* bare bixbyite In2O3(111), surface In atom (bonded to 5 O, and to Cl of the adsorbate; 0.8 Å below the adsorbate-free surface's top heavy atom) beside reacted ZrCl4 (split into Cl3Zr (on In and O) and Cl (on In)), coverage 0.56 per nm²: PBEsol ΔSCF on r2SCAN+rVV10 geometries (remark: its lab check passed, but had no case like this; its calibration, in a metal, may not carry over; other products may be lower) E$_{B}$(In 3d5/2) (adsorbate-free surface E$_{vac}$ = 0, calibrated to one experimental line) 449.24 eV